First-principles data

- SiO2 on polar Al0.25Ga0.75N surfaces, O atom (bonded to 2 Si at 1.71 to 1.73 Å and 1 Ga at 2.22 Å; 1.4 Å into the amorphous SiO2 from the interface at the metal face (0001) of Al0.25Ga0.75N) in a stack: r²SCAN ΔSCF on HSE06 geometries (remark: atoms' shifts narrowly missed their lab check; one small model of the interface) core-level O 1s binding-energy shift (relative to the mean line inside the amorphous SiO2) 0.35 eV
- monoclinic ZrO2, Rh at the Zr position (RhZr), net spin 1 μB at charge -4 and 0 μB at charge -5, in a metastable form at charge -5: DD-r²SCAN (remark: one charge is never the lowest (negative U); it has rearranged away from the named sites; a lower electronic state was found; one vibration describes it poorly; the host also self-traps holes; such values missed their lab check) emission width at 0 K (hole capture at charge -5) 0.41 eV
- gaseous RuO2(OSi(OH)3)2: PW6B95-D3(BJ)//ωB97X-D3(BJ) energy of the triplet relative to the singlet 19.5 kJ/mol
- gaseous SnCl2(StBu), name: (tert-butanethiolato)dichlorotin: ωB97M-V//ωB97X-D3(BJ) (remark: not checked against measurements) adiabatic ionization energy 7.57 eV
- pseudomorphic Ni on bare cubic TaN(100): rev-vdW-DF2 (remark: the same calculation in r2SCAN+rVV10 missed its lab check on wetting; the program warned about an electronic state; depends on the slab's thickness, as the crystal is unstable; includes a change of the substrate itself; a soft, vacancy-free slab, unlike the real crystal; the slab's layers can slide, which moves energies by 0.2 eV) binding energy per atom of the first monolayer against free atoms (positive if bound) 4.27 eV
- amorphous SiO2 surface bearing 4.1 OH groups per nm², reaction [C2F3O2]* + Hf(NMe2)4 → NMe2* + [C2F3O2]Hf(NMe2)3 (Hf(NMe2)4 = tetrakis(dimethylamido)hafnium) at a full inhibitor layer of CF3COOH (bound by CF3COOH + OH* → C2O2F3* + H2O; 3.4 per nm²), 1.45 nm² cell: ωB97M-V//r²SCAN+rVV10 (remark: not checked against measurements; one patch of a glass that a learned potential made; the by-product is still bonded; the slab has a lower form) reaction energy (from the separated reactants to an intermediate that still holds the by-product) -1.38 eV
- gas-phase reaction Sc(hfac)3 → Sc(hfac)2 + hfac, hfac: hexafluoroacetylacetonato: r²SCAN-D4//PBE0-D3(BJ) (remark: not checked against measurements; the functionals disagree widely; the program warned about an electronic state) bond dissociation enthalpy at 298 K 410.2 kJ/mol
- MgCp2 adsorbed on Si(100)-(2×1), with one NH2 and one H on each dimer, and every NH2 on the same side of the row, coverage 0.85 per nm², intact: RPBE-D3//r²SCAN+rVV10 (remark: not checked against measurements; partly dissociated, with a bond stretched by over 18%) adsorption energy (negative if bound) -1.07 eV
- Ge (Fd-3m) with In on 0.463% of the Ge sites (2.0×10²⁰ cm⁻³), periodic array of neutral dopants, at the undoped r2SCAN lattice, no spin-orbit coupling, conduction band edge taken at L: LAK on r²SCAN geometries (remark: not checked against measurements) Fermi level below the valence band edge (undoped host with as many holes in rigid bands) 0.150 eV, density of states at the Fermi level (undoped host with as many holes in rigid bands) 2.1e+21 per eV per cm³
- Rh2Si (space group Pnma, No. 62): DFT (r2SCAN) (remark: not checked against measurements) share of the Fermi surface area (open sheets) 48 %, share of the Fermi surface area (closed electron pockets) 51 %
- melt-quenched amorphous InGaZnO4 (quench rate 3 K/ps), Ga atom (bonded to 4 O; 3.83 Å from the defect) at an O vacancy (charge +2; the missing O was bonded to 1 In and 2 Ga; nearest metals Ga at 2.2 Å, In at 2.5 Å, Ga at 2.7 Å, Ga at 3.2 Å and In at 3.7 Å): HSE06 on r²SCAN geometries (remark: such values missed their lab check; a learned potential made the glass; includes a lasting rearrangement of the glass) quadrupole coupling C_Q of ⁷¹Ga -24.6 MHz
- amorphous Ta2O5 surface bearing 4.7 OH groups per nm², reaction Hf(OiPr)4 → Hf(OiPr)3* + OiPr* (Hf(OiPr)4 = tetraisopropoxohafnium), 1.27 nm² cell, gas at 10 Pa: transition-state theory on optB88-vdW//r²SCAN+rVV10 (remark: r2SCAN+rVV10 missed its lab check on sticking probabilities; crowded by its periodic images; one patch of a glass that a learned potential made; the adsorbed molecule has a nearly broken bond; the product can fall back, so it assumes a further step that takes 1 s; the saddle may be that of another motion; the slab has a lower form; with estimated vibrations) log10 of the net rate per site in s⁻¹, ignoring competing reactions (150 °C) 4.1, log10 of the net rate per site in s⁻¹, ignoring competing reactions (250 °C) 4.0, log10 of the net rate per site in s⁻¹, ignoring competing reactions (350 °C) 3.9, log10 of the net rate per site in s⁻¹, ignoring competing reactions (450 °C) 3.2
- Cu (space group Fm-3m, No. 225), interstitial-substitutional B-Cl pair (Cl on the Cu site), 108-site supercell, 3.97 Å apart, sharing 1 host neighbour, B beside 6 Cu: PBEsol on rescaled r²SCAN geometries (remark: not checked against measurements; the lone B has another site of nearly the same energy) binding energy (positive if they attract) 0.014 eV
- gas-phase dissociative ionization e⁻ + ZnEt(SMe) → ZnEt⁺ + SMe + 2 e⁻: CCSD(T)//ωB97X-D3(BJ) (remark: not checked against measurements) thermochemical threshold energy at 0 K 10.39 eV
- neutral complex [MoF(OH)2(H2O)3] in water, octahedral, quartet: B3LYP-D4/C-PCM with no outer waters O-H bond length of the most positive H 0.972 Å, zero-point energy 261.4 kJ/mol, coordination number of Mo 6
- gas-phase abstraction Ru(CH2CHCHCH2)(PhEt) + CH3 → Ru(cyclo[C(CH2CH2)CHCHCHCHCH])(CH2CHCHCH2) + CH4, PhEt: ethylbenzene: transition-state theory with Eckart tunneling on r²SCAN-D4//ωB97X-D3(BJ) (remark: not checked against measurements) log10 of the rate constant in cm³ molecule⁻¹ s⁻¹ (100 °C, high-pressure limit) -19.1, log10 of the rate constant in cm³ molecule⁻¹ s⁻¹ (200 °C, high-pressure limit) -18.1, log10 of the rate constant in cm³ molecule⁻¹ s⁻¹ (300 °C, high-pressure limit) -17.4, log10 of the rate constant in cm³ molecule⁻¹ s⁻¹ (400 °C, high-pressure limit) -16.8
- aqueous acid–base equilibrium [AuCl3(H2O)] ⇌ H⁺ + [AuCl3(OH)]⁻: PBE0-D3(BJ)/SMD//B3LYP-D4 with 12 explicit outer waters (remark: the same calculation in ωB97M-V/SMD missed its lab check; the method's mean absolute error on like measurements is 2.2 log units) pKa at 25 °C 0.2
- wurtzite CdS, Si at the Cd position (SiCd): r²SCAN+rVV10 with HSE06 band edges (remark: a further charge may be stable) highest stable charge 2 e, lowest stable charge 0.00 e
- beta-Si3N4 (space group P63/m, No. 176), C at the Si position (CSi), neutral, 1e20 defects/cm³: PBEsol (partly with r²SCAN force constants) + T-matrix and Boltzmann transport (remark: the same calculation in r2SCAN missed its lab check; this method makes the pure crystal's conductivity far too high) lattice thermal conductivity at 300 K (perpendicular to c) 92.2 W/(m K), lattice thermal conductivity at 300 K (along c) 195 W/(m K)
- amorphous HfO2 surface bearing 6.7 OH groups per nm², reaction O-H* + Hf(NMe2)4 → O-Hf(NMe2)3* + HNMe2 (Hf(NMe2)4 = tetrakis(dimethylamido)hafnium) at a full inhibitor layer of trichloro(propyl)silane (bound by Si(nPr)Cl3 + H* → SiC3H7Cl2* + HCl; 2.5 per nm²), 1.19 nm² cell: optB88-vdW//r²SCAN+rVV10 (remark: not checked against measurements; a higher saddle may lie on the way; a surface atom is drawn up, over an unknown barrier; an unconfirmed saddle; one patch of a glass that a learned potential made) transition-state energy (relative to the separated reactants) 0.73 eV, activation barrier (from the adsorbed state) 1.90 eV, shift of the transition-state energy by the inhibitor (inhibited less uninhibited surface, each at its best site) 2.75 eV
- N,N'-diisopropylformamidine adsorbed on hydroxylated α-Al2O3(0001), with 15.3 bridging OH per nm², coverage 0.73 per nm², intact: RPBE-D3//r²SCAN+rVV10 (remark: not checked against measurements) adsorption energy (negative if bound) -1.08 eV
- Si_3≡C• defect near the interface of SiO2 on the polar faces of 4H-SiC, 0.9 Å into the 4H-SiC from interface 2, the C face, (000-1), of 4H-SiC against SiO2: hybrid DFT (HSE06) (remark: one site in one model; this method failed its lab check) effective correlation energy U (charge 0) 2.00 eV
- Ru(0001) surface with a 1/4 ML p(2×2) oxygen adlayer in hcp hollow sites, C atom (bonded to H, 2 C and Co; one of 9 alike) of intact adsorbed CoCp2, coverage 0.99 per nm²: r²SCAN on r²SCAN+rVV10 geometries Bader charge of C (ground state) -0.20 e, range of the initial-state C 1s shifts over the like atoms (highest less lowest) 0.24 eV
- the reaction SiCl3N(C(CH3)(NCH3))(CH3)* → SiCl2N(C(CH3)(NCH3))(CH3)* + Cl* on Si-terminated IrSi(011) (axes b < a < c): r²SCAN+rVV10//rev-vdW-DF2 (remark: not checked against measurements; a lower, chelated state may have been missed) reaction energy (each species adsorbed separately) -2.21 eV
- stack of amorphous Al2O3 on monolayer MoS2, interface 1: HSE06+D3(BJ) (remark: one small model of the interface; this method missed its lab check) valence band offset (VBM of monolayer MoS2 less that of amorphous Al2O3) 0.54 eV, conduction band offset (CBM of amorphous Al2O3 less that of monolayer MoS2) 2.78 eV
- In5RhLa (space group P4/mmm, No. 123), r2SCAN structure: hybrid DFT (HSE06) mean Fermi velocity 9.81 ×10⁵ m/s
- InAgLi2 (space group F-43m, No. 216), r2SCAN structure: LAK + Boltzmann transport with a constant relaxation time (remark: the same calculation in r2SCAN missed its lab check on Hall coefficients for a constant mean free path) ordinary weak-field Hall coefficient at 295 K (negative if electron-like) 0.914 ×10⁻¹⁰ m³/C
- wurtzite AlN (space group P63mc), Li migration by the interstitial mechanism, path: the lowest for long-range travel along one line, charge +1: hybrid DFT (HSE06) (remark: not checked against measurements) migration barrier 1.42 eV, migration volume (positive if pressure raises the barrier) 1.7 Å³, slope of the migration barrier with tensile biaxial strain in the (001) plane -99 meV/%, slope of the migration barrier with tensile strain under uniaxial stress along [100] -35 meV/%
- fragmentation of adsorbed SiFCH3 into CH3 and SiF adspecies on Si-terminated t-MoSi2(112): harmonic transition-state theory on optB88-vdW//rev-vdW-DF2 (remark: the same calculation in rev-vdW-DF2 missed its lab check on barriers) log10 of the forward rate constant in s⁻¹ (200 °C) -0.7, log10 of the forward rate constant in s⁻¹ (300 °C) 1.6, log10 of the forward rate constant in s⁻¹ (400 °C) 3.2
- additional phosphorus atom in the amorphous Ta4N5 matrix, relaxed from the largest voids, mean over sites: DFT (r2SCAN) (remark: this method missed its lab check; a learned potential made the glass; some hops don't start from their lowest state; some hops end in hardly any well; single hops understate the barrier to diffusion) barrier of the easiest single hop 2.10 eV, solution energy at the easiest hop's saddle (against bulk P) 1.75 eV
- one Na atom on a free-standing 1H-WS2 sheet with an O impurity on one S site of the upper surface: rev-vdW-DF2 on r²SCAN+rVV10 geometries (remark: not checked against measurements) barrier to pass through the sheet from where it lands (from above) 8.37 eV, barrier to pass through the sheet from where it lands (from below) 8.01 eV
- bare rutile TiO2(110), etch step CH3F(g) → CH3 (on 1 O) + F (on 1 Ti) (CH3F breaking its C-F bond), 1.15 nm² cell: transition-state theory on rev-vdW-DF2//r²SCAN+rVV10 (remark: not checked against measurements; sensitive to the slab's thickness) log10 of the rate of crossing the barrier in s⁻¹ (from the gas at 1 Torr, per free site, 25 °C) -17.9, log10 of the rate of crossing the barrier in s⁻¹ (from the gas at 1 Torr, per free site, 250 °C) -9.6, log10 of the rate of crossing the barrier in s⁻¹ (from the gas at 1 Torr, per free site, 600 °C) -4.9, log10 of the rate constant of crossing the barrier in s⁻¹ (from the adsorbed state, 25 °C) -16.8, log10 of the rate constant of crossing the barrier in s⁻¹ (from the adsorbed state, 250 °C) -4.5, log10 of the rate constant of crossing the barrier in s⁻¹ (from the adsorbed state, 600 °C) 2.1